ScGaN2 (R-3m), on the lattice of ScInN2 by r²SCAN → hole mass (harmonic mean over directions) 0.601 m_e
cubic magnesium thioindate (MgIn2S4) (Fd-3m) by PBEsol (remark: doubtful) → hole mass (harmonic mean over directions) 0.725 m_e
orthorhombic indium aluminum nitride (InAl2N3) (Cmc21), +1.5% uniaxial deformation along [001] by r2SCAN+rVV10 → hole mass (harmonic mean over directions) 0.740 m_e
W2SSe3, sheet, +3% uniaxial strain in its plane, at right angles to a shortest lattice vector by r²SCAN (remark: doubtful) → hole mass (harmonic mean over directions) 0.404 m_e
rhombohedral Al5As2PSb2 (R3m) by r²SCAN → hole mass (harmonic mean over directions) 0.289 m_e
tetragonal CCa4I4 (I4/mmm) by r²SCAN → hole mass (harmonic mean over directions) 0.475 m_e
tetragonal potassium magnesium scandium nitride (KMgScN2) (P-4m2) by PBEsol → hole mass (harmonic mean over directions) 1.630 m_e, shear modulus (Hill average) 22.63 GPa, Young's modulus (Hill average) 58.83 GPa, elastic constant C11 126.8 GPa, elastic constant C12 60.01 GPa
monoclinic lithium tellurite (Li2TeO3) (Cc), under biaxial strain of +0.5% in the (100) plane by PBE (remark: doubtful) → hole mass (harmonic mean over directions) 2.377 m_e
HfTiZr2O8 (P-42m), +3% uniaxial strain along [001] by PBE (remark: doubtful) → hole mass (harmonic mean over directions) 2.886 m_e
rhombohedral CdS3Se2Zn4 (R3m) by r2SCAN+D4 → hole mass (harmonic mean over directions) 0.409 m_e
monoclinic ordered SnS0.25Se0.75 (Pm), -1% uniaxial deformation along [001] by PBE (remark: doubtful) → hole mass (harmonic mean over directions) 0.318 m_e
rhombohedral gallium aluminum oxide (GaAlO3) (R3c) by PBEsol → hole mass (harmonic mean over directions) 1.478 m_e
trigonal magnesium tantalum selenide (Mg4Ta2Se9) (P-3c1) by PBEsol → hole mass (harmonic mean over directions) 0.369 m_e
cubic caesium lead iodide (CsPbI3) (Pm-3m), constrained to the CsPbBr3 lattice by r2SCAN+D3(BJ) → hole mass (harmonic mean over directions) 0.049 m_e, shear modulus (Hill average) 14.09 GPa, Young's modulus (Hill average) 37.86 GPa, elastic constant C11 95.74 GPa, elastic constant C12 12.56 GPa
rhombohedral calcium scandium tin oxide (CaSc2SnO6) (R-3) by RPBE → hole mass (harmonic mean over directions) 2.801 m_e
cubic barium tin oxide (Pm-3m) by RPBE (remark: doubtful: the gap is so narrow that the bands may be inverted) → hole mass (harmonic mean over directions) 1.026 m_e
trigonal C6PbSi5 (P3m1) by GFN1-xTB (tight binding) → hole mass (harmonic mean over directions) 1.546 m_e, shear modulus (Hill average) 116.4 GPa, Young's modulus (Hill average) 288.4 GPa, elastic constant C11 356.0 GPa, elastic constant C12 112.7 GPa
tetragonal hafnium dioxide (HfO2) (P42/nmc), at 8 GPa by LDA → hole mass (harmonic mean over directions) 1.036 m_e
monoclinic Ge3Se3SnTe (Pm) by SCAN → hole mass (harmonic mean over directions) 0.235 m_e
monoclinic S2SeSn4Te (Pm) by LDA → hole mass (harmonic mean over directions) 0.815 m_e
trigonal GeSi2 (P-3m1) by PBEsol (remark: doubtful: the gap is so narrow that the bands may be inverted) → hole mass (harmonic mean over directions) 0.141 m_e
hexagonal lanthanum(III) chloride (P63/m) by r2SCAN+D3(BJ) (remark: doubtful) → hole mass (harmonic mean over directions) 1.689 m_e
monoclinic gallium indium aluminum nitride (Ga3InAlN5) (Cm) by PBE (remark: doubtful) → hole mass (harmonic mean over directions) 0.670 m_e
tetragonal lanthanum tungsten oxide (La2WO6) (I-42m) by r²SCAN (remark: doubtful) → hole mass (harmonic mean over directions) 2.132 m_e